{"formula": "the asymmetric 50.1° grain boundary (2 -3 0)/(-2 8 -7) (Σ39) in CsCl-type IrAl", "xc": "PBEsol", "remark": "not checked against measurements", "GBE [J/m²]": 1.59}
{"formula": "the Σ43 (335)[1-10] symmetric tilt grain boundary in fcc Ag", "xc": "PBEsol", "remark": "the same calculation in r2SCAN missed its lab check; a lower structure may exist; may depend on the cell's size", "grain boundary formation energy [J/m²]": 0.471}